DFT results

According to GGA-PBEsol, a (10-10)-oriented GaCu2PtSc4 surface in R-3m, no. 166 (film thickness 6.6 Å) has a surface energy of 1.6 J/m2.